First-principles data

amorphous In-Ga-Zn-O (In:Ga:Zn = 4:2:3), O atom (bonded to 2 In and 2 Zn; 2.62 Å from the defect) at an O vacancy holding one H (charge -1; as H on metal; the missing O was bonded to 3 In and 1 Zn; nearest metals In at 1.9 Å, In at 2.2 Å, In at 2.2 Å, In at 2.4 Å and Zn at 2.9 Å) | HSE06 on r2SCAN geometries (remark: such values missed their lab check; a learned potential made the glass; it may ionize in a larger cell; metals trap two of the electrons, and in HSE06 such forms are almost never as stable as charge +1) | quadrupole coupling C_Q of ¹⁷O: 3.15 MHz
AuPb₃ in I-42m, relaxed using the r2SCAN functional | LAK + Boltzmann transport with a constant mean free path (remark: the same calculation in r2SCAN missed its lab check) | apparent carrier density from the size of the mean Hall coefficient at 295 K: 15.7 ×10²² cm⁻³ | Hall mobility at 295 K per nm of mean free path: 0.189 cm²/(V s)
bare Pnma-NiSi(010) (shortest cell edge along b), C atom (bonded to 3 H and C) of intact adsorbed EtCOOH, adsorbed at an areal density of 0.89/nm² | r2SCAN+rVV10 (remark: the thin slab distorts; the surface is metastable, as it has a lower form; at best metastable, as a reacted form is lower; a bond of the surface opens) | bond length C-H: 1.09 Å | bond length C-C: 1.52 Å | height above the adsorbate-free surface's top heavy atom: 3.2 Å
ZrO₂ (polar orthorhombic Pca2₁) doped with Y on 6.25% of the cation sublattice and charge-balanced by vacancies on 1.56% of O sites, stress-free, one Zr₃₀Y₂O₆₃ SQS, most favourable unconstrained ferroelectric reversal path identified in a cell of 32 f.u. | LDA (remark: not checked against measurements) | switching barrier: 22.5 meV per formula unit
the reaction chain-C6* → CCCC* + C2* on Si-terminated tetragonal MoSi2(112), chain-C6: a chain of bare carbon atoms | harmonic transition-state theory on rev-vdW-DF2 (remark: this method missed its lab check on barriers) | log10 of the forward rate constant in s⁻¹ (200 °C): -10.6 | log10 of the forward rate constant in s⁻¹ (300 °C): -6.3 | log10 of the forward rate constant in s⁻¹ (400 °C): -3.2 | log10 of the backward rate constant in s⁻¹ (300 °C, per site at unit coverages): 3.7
Si-substituted AlN in the rocksalt structure (cation-site occupancy: 6.25% Si, 2.08% compensating vacancies), cell and ions relaxed to zero stress, single Al₄₄Si₃N₄₈ SQS cell | HSE06 on r2SCAN+rVV10 geometries (remark: not checked against measurements) | highest filled level relative to the wurtzite phase's (aligned at the anions): -0.70 eV | lowest empty level relative to the wurtzite phase's (aligned at the anions): 0.77 eV
coincidence interface of Mo(110) with TiN(001), 12:10 coincidence cell, rotation angle 26.2°, TiN strained by -1.9% and -4.1% | r²SCAN (remark: not checked against measurements; an idealized interface; the partner is strained, as a thick film wouldn't be) | work of cleaving inside the Mo, leaving its interfacial layer attached: 5.00 J/m²
ion-pair production in the gas phase (e + GaClI₂ → GaClI⁺ + I⁻ + e) | r2SCAN-D4//ωB97X-D3(BJ) (remark: not checked against measurements) | thermochemical threshold energy at 0 K: 7.64 eV
substitutional Al on the Ta site in the TaC(001)/m-HfO₂(001)/TaC(001) metal–insulator–metal stack, interface 1, first electrode layer from the oxide, 5 carbon and 1 oxygen neighbours, N = 7.5×10¹³ cm⁻² | r²SCAN (remark: one site in one model; includes another atom's leaving its site; another form of the defect shifts it differently; only its sign was checked against measurements) | shift of the electron barrier (positive if the effective work function rises): 0.23 eV
gallium(III) arsenide, Si substitutional on As (SiAs), charge -1, atom: Si with 4 Ga at 2.37 to 2.38 Å, part of the defect | r2SCAN ΔSCF (remark: such values missed their lab check; one k-point can split like atoms by about 0.3 eV; the frozen core may make Si's shifts 10 to 20% too large) | core-level Si 2p binding-energy shift (relative to Si on Ga's site at charge +1): -3.00 eV | initial-state part of the Si 2p shift (relative to Si on Ga's site at charge +1): -2.94 eV | final-state (screening) part of the Si 2p shift (relative to Si on Ga's site at charge +1): -0.06 eV
ruthenium metal in P6₃/mmc, 1/3[-12-10](10-10) slip | RPBE on r2SCAN geometries (remark: not checked against measurements) | unstable stacking fault energy (relaxed only along the normal): 1096 mJ/m²
tungsten in Im-3m, N interstitial at the 1/2⟨111⟩ 71° mixed dislocation, 1/2⟨111⟩(110) slip system, dislocation line along ⟨111⟩, one defect every 8.2 Å along the dislocation | RPBE on PBEsol geometries (remark: the same calculation in r2SCAN missed its lab check) | binding energy to the dislocation (positive if they attract): 2.02 eV
CCHC(CHC)CHC* fragmentation step giving CCHCCHC* + CHC* on an Co(0001) slab | harmonic transition-state theory on optB88-vdW//rev-vdW-DF2 (remark: the same calculation in rev-vdW-DF2 missed its lab check on barriers) | log10 of the forward rate constant in s⁻¹ (200 °C): 1.9 | log10 of the forward rate constant in s⁻¹ (300 °C): 3.9 | log10 of the forward rate constant in s⁻¹ (400 °C): 5.4 | log10 of the backward rate constant in s⁻¹ (300 °C, per site at unit coverages): 4.7
Si(100)-(2×1), with one NH2 and one H on each dimer, and every NH2 on the same side of the row, full inhibitor layer of butanethiol (bound by BuSH + NH2* → C4H9S* + NH3), 1.18 nm² cell, 3.4 molecules per nm² | r2SCAN+rVV10 (remark: this layer may not form) | highest occupied level of the slab (relative to vacuum): -4.84 eV | lowest unoccupied level of the slab (relative to vacuum): -3.38 eV
the reaction CH3CHO* → CH2CHO* + H* on Mo(110) | rev-vdW-DF2 | C-H distance in the transition state (breaking bond): 1.56 Å | magnitude of the transition state's imaginary frequency (rigid slab): 986 cm-1 | net Bader charge on the adsorbate in the transition state: -1.10 e | zero-point correction to the forward barrier: -0.14 eV
reaction CHCCH* → CHC* + CH* on Si-terminated PtSi(011) (axes b < a < c) | harmonic transition-state theory on rev-vdW-DF2 (remark: this method missed its lab check on barriers) | log10 of the forward rate constant in s⁻¹ (200 °C): -17.5 | log10 of the forward rate constant in s⁻¹ (300 °C): -11.9 | log10 of the forward rate constant in s⁻¹ (400 °C): -8.1
B2 MgAu in Pm-3m | r²SCAN (remark: not checked against measurements) | squared Drude plasma energy: 81.1 eV²
H on O's site in a stack of monoclinic HfO2(010) between W(110) electrodes with 5.6 more O per nm², 1.8 Å from the electrode's outer plane at interface 1, at a site bonded to 2 Hf + 2 W, 9.4×10¹³ per cm² | GGA-PBEsol (remark: one site in one model) | number of Bader electrons that the electrode gains from the defect: 0.75 | Bader charge of the H atom: -0.54 e
pseudomorphic Pt/Ta(100), 2-layer film | r2SCAN+rVV10 | work function: 5.01 eV | shortest distance from the first layer to substrate Ta: 2.63 Å | Bader charge per atom of the first layer: -0.91 e | magnitude of the top layer's Hirshfeld spin moment per atom: 0.00 μB | top layer's d-band centre relative to the Fermi level: -1.87 eV
Al₃Pt₂ in P-3m1, Pt-on-Al antisite (PtAl), crystallographic orbit of multiplicity 1, site-symmetry group -3m. | r2SCAN + dilute-defect thermodynamics with r2SCAN vibrations (remark: not checked against measurements) | log10 of the equilibrium concentration per lattice site at 400 °C (stoichiometric crystal): -20.6 | log10 of the equilibrium concentration per lattice site at 400 °C (0.2 at.% excess Al): -31.3 | log10 of the equilibrium concentration per lattice site at 400 °C (0.2 at.% excess Pt): -6.8
oxidative addition reaction MoBr₄ + SiH₄ → MoH(SiH₃)Br₄ in the gas phase | r2SCAN-D4//ωB97X-D3(BJ) (remark: the same calculation in ωB97M-V missed its lab check on transition metals' reaction enthalpies; a species has a lower, rearranged form) | reaction enthalpy at 298 K: 112.9 kJ/mol
2×1-reconstructed Si(001), otherwise H-terminated, reaction F* + H* → HF(g) (recombinative desorption) at the two atoms of one dimer (Ge-F and Ge-H), slab model with a 2.36 nm² lateral cell | rev-vdW-DF2//r2SCAN+rVV10 (remark: not checked against measurements) | reaction energy (to the separated products): 1.54 eV | reaction energy (to the adsorbed products, before desorption): 1.28 eV | desorption energy of the gaseous product: 0.25 eV
NiAs-type nickel bismuthide in P6₃/mmc, relaxed using the r2SCAN functional | r2SCAN + Boltzmann transport with a constant mean free path (remark: not checked against measurements) | transverse orbital magnetoresistance Δρ/ρ (averaged over three axes, with field times mean free path at 100 T nm): 0.94 % | transverse orbital magnetoresistance Δρ/ρ (averaged over three axes, with field times mean free path at 1000 T nm): 28 % | longitudinal orbital magnetoresistance Δρ/ρ (averaged over three axes, with field times mean free path at 100 T nm): 0.46 % | longitudinal orbital magnetoresistance Δρ/ρ (averaged over three axes, with field times mean free path at 1000 T nm): 12 %
gaseous Pb(OH), name: hydroxolead | CCSD(T)//ωB97X-D3(BJ) (remark: not checked against measurements) | vertical ionization energy: 7.06 eV | adiabatic ionization energy: 6.98 eV | vertical electron affinity: 0.67 eV | adiabatic electron affinity: 0.79 eV | anion vertical detachment energy: 0.83 eV